Computed values

r²SCAN run on Ba12PtAg6 in R-3 finished: E_form = -0.24 eV/atom
r²SCAN+rVV10 run on Ga2Sn2Bi in P4/mbm finished: principal EFG component Vzz at the Bi site = -4.88 ×10²¹ V/m², Bi-site field-gradient asymmetry parameter = 0.00, Bi quadrupolar coupling constant CQ (absolute value) = 49.8 MHz, position of the highest-frequency peak in the bismuth NQR spectrum = 8.30 MHz
r²SCAN run on Cu2Ge(PO4)2(OH)2·4H2O in P2_1/c finished: conduction-band effective mass = 23.00 m0
r²SCAN run on SrCoSn3 in I4mm finished: bulk modulus = 68 GPa
r²SCAN run on Rb2Sr(SeO3)2 in R-3m finished: density-of-states mass of conduction electrons = 7.0 m0, Nc at 300 K = 4.6e+20 cm⁻³, energy difference between the first and second conduction bands = 0.36 eV, effective mass (holes) = 6.0 m0, valence-band density-of-states effective mass = 15 m0, valence band effective density of states Nv at 300 K = 1.5e+21 cm⁻³
r²SCAN+rVV10 run on BaGa2Sb2 in Pnma finished: bulk modulus = 43 GPa
r²SCAN run on Sr2PtZn2 in C2/m finished: resistivity × MFP, worst axis = 27.5 ×10⁻¹⁶ Ω m²
r²SCAN run on ZrNiPdAl in P6_3mc finished: principal EFG component Vzz at the Zr site = -7.07 ×10²¹ V/m², Zr-site field-gradient asymmetry parameter = 0.00, Zr quadrupolar coupling constant CQ (absolute value) = 30.1 MHz, position of the highest-frequency peak in the zirconium NQR spectrum = 9.02 MHz, principal EFG component Vzz at the Ni site = -2.29 ×10²¹ V/m², Ni-site field-gradient asymmetry parameter = 0.00
r²SCAN+rVV10 run on Ca6Bi3As in P2_1/c finished: bulk modulus = 34 GPa
r²SCAN run on Ca2AgAl2 in C2/m finished: elastic constant C46 = 2.6 GPa
r²SCAN run on Mo3Rh2Ir3 in Immm finished: modulus of rigidity = 171 GPa, elastic modulus = 435 GPa, Poisson ratio = 0.27, volumetric mass density = 15.3 g/cm^3, bulk modulus B = 319 GPa, elastic anisotropy (universal index) = 0.44
r²SCAN run on ZrPdZn in Cmcm finished: reflectance at 450 nm = 50 %, reflectance at 550 nm = 48 %, reflectance at 633 nm = 55 %, reflectance at 650 nm = 55 %
r²SCAN shifted to the HSE06 gap run on RhNb3(PO4)6 in R3 finished: n⊥c (λ = 589 nm) = 1.89, refractive index at 589 nm for light polarized along c = 1.88
r²SCAN run on Sr2ScPt3As4 in P-4m2 finished: intraband plasma frequency = 2.99 eV, square root of the mean-square Fermi velocity = 5.16 ×10⁵ m/s, ρ·λ = 32.4 ×10⁻¹⁶ Ω m², lowest free-carrier plasma energy = 1.10 eV, largest intraband plasma frequency = 3.58 eV, ρ × λ (best axis) = 23.3 ×10⁻¹⁶ Ω m²
r²SCAN run on La3Sc2Mg3 in Immm finished: site-averaged Sc spin moment (incl. induced contributions) = 0.70 μ_B
r²SCAN run on Ba2IrPt3Sn4 in P-4m2 finished: N(EF) including spin-orbit coupling = 0.56 per eV per atom